Compound & Case & Method & Ag-O(ligand) bond order (Wiberg) & Minimum silver–water Wiberg bond index & max. WBI(Ag–OH2) \\
\hline
[Ag(NO$_3$)(H$_2$O)$_3$] dissolved in water & distorted tetrahedral, singlet, ligand bound by 1 O; ligand, in any protonation state: nitrate & ωB97M-V/SMD//B3LYP-D4 with no outer waters & 0.07 & 0.10 & 0.13 \\